Crystal	Symmetry	Case	Theory	Result
FeCoPdNi	Pmmm	-	SevenNet-0 (machine-learned potential)	Hill shear modulus 48.91 GPa; E_Hill 131.4 GPa; ν_VRH 0.343; isotropic aggregate V_P 4.652 km s⁻¹; shear sound speed (polycrystalline) 2.273 km s⁻¹; Debye characteristic temperature from elastic data 329.6 K
SnCaHf2O6	Amm2	-	DFT-r2SCAN	computed band gap 3.70 eV
CdPbSSe	#160	with the lattice vectors of MgPbSSe	DFT-PBEsol	⟨d_NN⟩ 2.774 Å; avg. NN distance at the Cd site (6 neighbors) 2.743 Å
Ru5Pt3	#25	-	DFT-PBE	bulk modulus K 285 GPa